DFT results

Br22C10 [P-1] by rVV10 (remark: doubtful: the cells may differ in a second way, such as a distortion that only some of them made, so their differences needn't come from the stated change) → energy of formation 0.11 eV per atom
O4Pb2V [I4/mmm] by optB86b-vdW (remark: doubtful: it includes the strain energy of another functional's geometry) → energy of formation -1.82 eV per atom
FeV6W [P4/mmm] by SevenNet-l3i5 (machine-learned potential) → energy of formation -0.11 eV per atom
AsCa2O6Ru [C2/m] by MACE-MPA-0 (machine-learned potential) → energy of formation -1.99 eV per atom
InO3V [P6_3/mmc] by PBEsol → energy of formation -1.66 eV per atom
copper aluminium disulphide (CuAlS2) [Pmn2_1] by WC → energy of formation -0.77 eV per atom
Pb3HgS2Se2 [R3m] by PBEsol → energy of formation -0.41 eV per atom
ordered SrCd0.5Zn0.5OSe [P3m1] by BLYP → energy of formation -1.99 eV per atom
AlF6K2 [P-3m1] by r²SCAN → energy of formation -3.09 eV per atom
Co4Ni3Pd [P2/m] by r²SCAN (remark: doubtful: it includes the strain energy of another functional's geometry) → energy of formation 0.04 eV per atom
AgBi2Ca [P4/nmm] by PBEsol → energy of formation -0.43 eV per atom
Fe2MnPt [Fm-3m] by MS-PBEl → energy of formation -0.08 eV per atom
Ca3Cu7MgZn [R-3m], R-3m-ordered, unlike-pair fraction 100% by PBEsol → energy of formation -0.11 eV per atom
HfNi2Si [Pmma] by PBEsol → energy of formation -0.64 eV per atom
Ge4Sb2Se7 [R-3m] by rev-vdW-DF2 → energy of formation -0.26 eV per atom
MoPt3Se10Sn [P3m1] by MS-PBEl (remark: doubtful: it includes the strain energy of another functional's geometry) → energy of formation -0.29 eV per atom
Al3Co4 [I4/mmm] by PET-OMat-S (machine-learned potential) → energy of formation -0.25 eV per atom
AuPd3Y2 [P4mm] by PBEsol → energy of formation -0.79 eV per atom
HfSi [F-43m] by rSCAN (remark: doubtful: it includes the strain energy of another functional's geometry) → energy of formation 0.44 eV per atom [experiment: HfSi (Pnma): formation enthalpy -34 kcal/mol (298 K, listed as formation energy)]
Ga2LaSi2 [P-3m1] by optB88-vdW → energy of formation -0.35 eV per atom
CaPdIn6 [P4/mmm] by HSE06 (remark: doubtful: it includes the strain energy of another functional's geometry) → energy of formation -0.36 eV per atom
ordered Mg0.6Hg0.4S0.2Te0.8 [R3m] by PBEsol → energy of formation -0.60 eV per atom
USb2O6 [P-3m1] by MS0 → energy of formation -1.98 eV per atom
Sb3AsSeS2 [Cm] by r²SCAN (remark: doubtful: it includes the strain energy of another functional's geometry) → energy of formation -0.04 eV per atom
Al4CuPt2 [R-3m] by MACE-MPA-0 (machine-learned potential) → energy of formation -0.79 eV per atom
C4Ta4Zr [I4/m] by r²SCAN (remark: doubtful) → energy of formation -0.79 eV per atom
PbSn2Te3 [P-3m1] by mBEEF → energy of formation -0.29 eV per atom
Ag2LaZn [C2/c] by r²SCAN (remark: doubtful: it includes the strain energy of another functional's geometry) → energy of formation -0.27 eV per atom
BaPbTa2O6 [P4/mmm] by HSE06 (remark: doubtful: it includes the strain energy of another functional's geometry) → energy of formation -2.50 eV per atom
VWAs2 [Pmc21] by HSE06 → energy of formation -0.35 eV per atom
ordered LiIn0.5Ga0.5SeTe [P1] by r²SCAN (remark: doubtful: it includes the strain energy of another functional's geometry) → energy of formation -0.86 eV per atom
GeHfSiTa [P2_1/m] by optB88-vdW → energy of formation -0.38 eV per atom